DFT results

Calculations on the aqueous-phase conversion of [Mo(H₂O)₆]³⁺ to [Mo(SO₄)(H₂O)₅]⁺ by uptake of SO₄²⁻ and loss of H₂O (ligand, in any protonation state: sulfate) with ωB97M-V/C-PCM//B3LYP-D4 with no outer waters (remark: the same calculation in ωB97M-V/SMD missed its lab check) yield a log stability constant (log₁₀ K) at 25 °C of 28.5.

Calculations on an ordered monolayer of the carboxylic acid C7HF5O2 (R-COOH → RCOO* + ½ H2, R = pentafluorophenyl) on unmodified gold (111) (3.43 molecules per nm², 2 per cell) with rev-vdW-DF2 (remark: this kind of calculation missed its lab check; such changes were mostly too negative; without the herringbone reconstruction) yield a work function shift ΔΦ on coating of 0.83 eV.

Calculations on a shorted metal-ferroelectric-metal structure of Pca2_1 ZrO₂(001) with Ti-terminated TiN(111) as top and bottom electrodes (8 cation planes thick, rock-salt TiN strained to fit the film, abrupt single-domain model, polarization counted from cubic fluorite, with 1/2 O removed and 1/2 N added for each outermost cation at its top interface, at the top electrode) with TASK on r2SCAN+rVV10 geometries (remark: the same calculation in r2SCAN+rVV10 missed its lab check; a band edge is near the Fermi level in r2SCAN+rVV10, so carriers may spill into the film; electrons in the film probably pin an interface's barrier; includes any change in the interface's bonding) yield an electron barrier with polarization pointing away from the electrode minus that with it pointing toward the electrode of 1.09 eV.

With LAK on r2SCAN geometries, we obtain for a Ga atom (bonded to 4 O; 3.95 Å from the defect) at an O vacancy with one H 2.7 Å away (charge -1; as H on metal; the missing O was bonded to 1 In and 2 Zn; the metals nearest to the vacant site are Zn at 1.2 Å, Zn at 1.8 Å, In at 2.3 Å, Ga at 2.9 Å and Ga at 2.9 Å) in amorphous InGaZnO₄ (a-InGaZnO₄) (remark: such values missed their lab check; a learned potential made the glass; metals trap two of the electrons, and in HSE06 such forms are almost never as stable as charge +1) a ⁷¹Ga quadrupole coupling C_Q (eQV_zz/h) of 14.1 MHz.

Calculations on one excess Ti atom in amorphous Si-rich silicon nitride (SiN) hydrogenated to 13 at.% H (charge +1, Fermi level at mid-gap, mean over cells' lowest sites) with PBEsol on r2SCAN geometries (remark: not checked against measurements; the glass is a bond-switching model) yield a solution energy relative to bulk Ti of 0.69 eV and an E_sol vs. isolated Ti atom of -5.13 eV.

With PBEsol on r2SCAN geometries, we obtain for Bi on Mo's site in amorphous MoN (mean over sites) (remark: not checked against measurements; a learned potential made the glass; only 1 site gave a value; sites were chosen for an easy hop of the host's atom) an activation energy of the vacancy hop relative to that of Mo itself (difference in barriers minus vacancy binding) of -2.90 eV.

Calculations on the reaction HCHO* → HCO* + H* on Ru(0001) precovered with 1.9 (EtCp) per nm² (1.59 nm² cell) with rev-vdW-DF2 (remark: this method missed its lab check on clean surfaces' barriers) yield an activation energy (Ea) relative to the adsorbed reactant state of 0.11 eV.

With TASK, we obtain for an As vacancy near the interface of HfO2 on GaAs(110) (3.1 Å into the GaAs from interface 1, the upper (110) face of GaAs against HfO2, at a site bonded to 4 Ga) (remark: one site in one model; shallow levels aren't counted; the defect moves or rebonds away from this site) a preferred charge state in the p-type limit (Fermi level at the GaAs VBM) of 1 e and a thermodynamically stable charge state at EF = E_CBM in GaAs of -3 e.

With harmonic transition-state theory on optB88-vdW//rev-vdW-DF2, we obtain for the reaction Al(dmap)I2* → AlI2* + dmap* on Al/Cu-terminated θ-CuAl2(101) (dmap: 1-dimethylamino-2-propoxide) (remark: the same calculation in rev-vdW-DF2 missed its lab check on barriers; an earlier saddle may be higher) a log10(kf/s⁻¹) at 200 °C of 3.6, a log10(kf/s⁻¹) at 300 °C of 5.3, a log10(kf/s⁻¹) at 400 °C of 6.5, a log10 of the site-normalized backward rate constant in s⁻¹ at unit coverages, 300 °C of 5.7 and a log10 of the reactive sticking probability at 300 °C of -0.1.

With DD-RSH-CAM, we obtain for a Mn interstitial in GaAlSb₂ (space group P4̄m2, No. 115) (an ordered alloy) (remark: a lower state may be missing; this method missed its lab check on levels) a zero-phonon energy for hole capture at a centre of charge +1 of 0.71 eV, a reorganisation energy λ for hole capture by a centre of charge +1 of 0.06 eV, a PL band maximum ħω_max for radiative capture of a VBM hole in charge state +1 of 0.66 eV and a free-to-bound emission linewidth at room temperature (hole capture in charge state +1) of 0.13 eV.

With PBEsol on HSE06 geometries, we obtain for Cl at the O position neighboring Y at the Zr position in monoclinic ZrO₂ (space group P2₁/c, No. 14) (charge +1, spin 1/2, on the O site with 3 Zr at a mean 2.09 Å, about C1 symmetry, nucleus: Zr with 6 O at 2.04 to 2.23 Å and 1 Cl at 2.57 Å, 4.92 Å from the atom with the most spin) (remark: this charge is never the stable one; the isotropic part is numerically unsure by about 3 MHz; the isotropic part lacks core polarization) an isotropic component of the ⁹¹Zr hyperfine tensor of -5.01 MHz.

Calculations on AlCpCl2 adsorbed on Al-terminated NiAl(100) with detailed balance with unit sticking on rev-vdW-DF2 (remark: this method missed its lab check on binding energies; an adsorbate's ring lies on the surface, and has nearly left its metal; some starts fell apart, so it may be short-lived) yield a log10 of the desorption rate constant in s⁻¹ at 200 °C of -15.6, a log10 of the desorption rate constant in s⁻¹ at 300 °C of -9.6 and a log10 of the desorption rate constant in s⁻¹ at 400 °C of -5.3.

With r2SCAN+rVV10, we obtain for the reaction N-H* + SiMe2(OMe)2 → N-SiMe2(OMe)* + MeOH (first ligand exchange) on β-Si₃N₄(0001) terminated with 6.0 NH₂ and 6.0 NH groups per nm² (1.50 nm² cell) a ΔZPE (adsorbed reactants → transition state) of -0.07 eV, a ZPE correction to the TS energy (relative to separated reactants) of -0.05 eV, a zero-point energy correction to the adsorption energy before reaction of 0.02 eV and a ZPE correction to the reaction energy from separated reactants to separated products of -0.02 eV.

Calculations on a Ga atom (bonded to 4 O at 1.80 to 1.88 Å) (the higher in coupling of 2 such) in amorphous indium gallium oxide with an atomic In:Ga ratio of 1:5 (defect-free, quenched sample 7) with LAK on r2SCAN geometries (remark: such values missed their lab check; a learned potential made the glass) yield a ⁷¹Ga quadrupole coupling C_Q (eQV_zz/h) of -19.6 MHz.

With rev-vdW-DF2, we obtain for Mo((CH3)3CN)2(N(CH3)2)2 adsorbed on Mo(110) precovered with 14.3 Al per nm² (1.75 nm² cell) (remark: this method missed its lab check on clean surfaces) an energy of adsorption (negative = exothermic) of -2.08 eV and an E_ads − E_ads(clean surface), positive if weaker of 2.61 eV.

With r2SCAN on r2SCAN+rVV10 geometries, we obtain for a Hf atom (bonded to 4 Cl, and to 2 O of the surface) of intact adsorbed HfCl4 on Al₂O₃(11̄02) (α phase, clean surface) (coverage 0.82 per nm²) a Bader atomic charge q(Hf) in the electronic ground state of 2.47 e, a q_Bader(Hf) with the core hole (hole charge included) of 2.48 e and a ΔN_Bader of the adsorbate (core-hole state minus ground state, overestimates charge transfer) of 0.37.